Compound, Space group, Theory, Volume [Å³/atom]
Sr3PbSn2O9, "P-3m1, No. 164", MACE-MPA-0 (machine-learned potential), 14.5
Nb2MoIr, "P4/mmm, No. 123", r²SCAN, 16.4